DFT results

- Te2As2Se (space group R-3m): PET-MAD-S 1.6+D3(BJ) (machine-learned potential) elastic constant C44 16.32 GPa, Poisson's ratio (Hill average) 0.249
- Ca4ZnSn2 (space group R-3m): PET-OMat-S (machine-learned potential) elastic constant C44 22.78 GPa, Poisson's ratio (Hill average) 0.207, longitudinal speed of sound in a polycrystal 4.199 km/s, transverse speed of sound in a polycrystal 2.552 km/s, elastic Debye temperature 267.2 K
- Cs2CeBr6 (space group P-3m1), on the lattice of Cs2CeCl6: PET-OMat-S (machine-learned potential) elastic constant C44 5.92 GPa, Poisson's ratio (Hill average) 0.324, longitudinal speed of sound in a polycrystal 2.586 km/s, transverse speed of sound in a polycrystal 1.319 km/s, elastic Debye temperature 133.9 K
- Sc3Zr3VBi2 (space group P-62m): PET-OMat-S (machine-learned potential) elastic constant C44 53.56 GPa, Poisson's ratio (Hill average) 0.273, longitudinal speed of sound in a polycrystal 4.289 km/s, transverse speed of sound in a polycrystal 2.395 km/s, elastic Debye temperature 279.4 K
- Ag3In2 (space group P-3m1): MACE-MPA-0 (machine-learned potential) elastic constant C44 13.98 GPa, Poisson's ratio (Hill average) 0.394, longitudinal speed of sound in a polycrystal 2.991 km/s, transverse speed of sound in a polycrystal 1.250 km/s, elastic Debye temperature 150.0 K
- Ge4Si7C (space group P3m1): PET-MAD-S 1.6 (machine-learned potential) elastic constant C44 51.91 GPa, Poisson's ratio (Hill average) 0.245, Vickers hardness (empirical estimate) 8.297 GPa, longitudinal speed of sound in a polycrystal 6.744 km/s, transverse speed of sound in a polycrystal 3.917 km/s, elastic Debye temperature 482.5 K
- CsRbO8BrCl (space group R3m): MACE-MPA-0+D3(BJ) (machine-learned potential) elastic constant C44 5.61 GPa, Poisson's ratio (Hill average) 0.385, longitudinal speed of sound in a polycrystal 2.489 km/s, transverse speed of sound in a polycrystal 1.078 km/s, elastic Debye temperature 135.3 K
- Mn2CuC (space group R-3m): PET-OMat-S (machine-learned potential) elastic constant C44 63.19 GPa, Poisson's ratio (Hill average) 0.286, longitudinal speed of sound in a polycrystal 5.702 km/s, transverse speed of sound in a polycrystal 3.119 km/s, elastic Debye temperature 468.5 K
- Rb3NbSeTe3 (space group R3m): DFT-r2SCAN elastic constant C44 5.12 GPa
- Ag7Cu (space group R-3m): MEAM (force field) elastic constant C44 32.57 GPa, Poisson's ratio (Hill average) 0.359, longitudinal speed of sound in a polycrystal 3.938 km/s, transverse speed of sound in a polycrystal 1.845 km/s, elastic Debye temperature 243.7 K
- NbCrSi3C5 (space group P3m1): SevenNet-l3i5 (machine-learned potential) elastic constant C44 47.81 GPa, Poisson's ratio (Hill average) 0.324, longitudinal speed of sound in a polycrystal 8.027 km/s, transverse speed of sound in a polycrystal 4.095 km/s, elastic Debye temperature 608.4 K
- Nb4Ag (space group I4/m), on the lattice of Mo4Ag: SevenNet-l3i5 (machine-learned potential) elastic constant C44 53.36 GPa, Poisson's ratio (Hill average) 0.407, longitudinal speed of sound in a polycrystal 5.224 km/s, transverse speed of sound in a polycrystal 2.073 km/s, elastic Debye temperature 275.7 K